Simulation summary

DFT-HSE06 gives the Ga_N defect in Ga1 N1 (charge +2, spin 1, about C3v symmetry, nucleus: Ga with 4 Ga at 2.37 to 2.59 Å, part of the defect and with the most spin) a quadrupole coupling eQVzz/h of ⁶⁹Ga of 97.4 MHz, a field-gradient asymmetry η of 0.00, a net spin on the atom (in its Voronoi cell) of 0.749 electrons, a net s spin on the atom (in its PAW sphere) of -0.006 electrons, a net p spin on the atom (in its PAW sphere) of 0.515 electrons and a net d spin on the atom (in its PAW sphere) of 0.007 electrons.

DD-PBE0 on HSE06 geometries gives the (Sn_Ga + O_i) complex in Ga1 In1 O4 Zn1 (P2/m, monoclinic) (Ga and Zn ordered in rows, charge 0, spin 1/2, about C1 symmetry, nucleus: Ga with 5 O at 1.84 to 2.06 Å, 1.84 Å from the atom with the most spin) (remark: this charge is never the stable one) a quadrupole coupling eQVzz/h of ⁶⁹Ga of 12.7 MHz and a net spin on the atom (in its Voronoi cell) of -0.002 electrons.

PBEsol on HSE06 geometries predicts that Zn on Ga's site in beta-Ga2O3 (C2/m) (charge 0, spin 1/2, on the Ga site with 4 O at a mean 1.84 Å, about Cs symmetry, nucleus: Ga with 6 O at 1.94 to 2.09 Å, 3.71 Å from the atom with the most spin) has a quadrupole coupling eQVzz/h of ⁶⁹Ga of 12.9 MHz and a net spin on the atom (in its Voronoi cell) of 0.000 electrons.